With transition-state theory on optB88-vdW//r2SCAN+rVV10 (no better than guessing on published processes), we obtain for the initial uptake of tetrakis(dimethylamido)molybdenum after the inhibitor aniline (100 Pa; a full layer wherever it stays) on pristine W(110) compared with an amorphous Si₃N₄ surface carrying 4.3 NH₂ and 4.3 NH groups per nm² (precursor partial pressure 10 Pa) (remark: r2SCAN+rVV10 missed its lab check on sticking probabilities; first steps on ideal surfaces, not a film's selectivity; one patch of a glass that a learned potential made; the reference surface relaxed to a lower form; the slab has a lower form; this approach missed its lab check on selectivity; uptake on W(110) may be too high) a log10 of the relative uptake rate on W(110) versus Si₃N₄ at 150 °C of -1.9, a log10 of the relative uptake rate on W(110) versus Si₃N₄ at 250 °C of -2.2 and a log10 of the relative uptake rate on W(110) versus Si₃N₄ at 350 °C of -2.4.